Compound	Space group	Functional	Result
Ag3(AsF6)Cl2	C2/m	DFT-r2SCAN	r2SCAN-calculated gap in the absence of spin-orbit effects 2.20 eV
C18H10F4	P-1, #2	r²SCAN + SOC	r2SCAN+SOC band gap 2.71 eV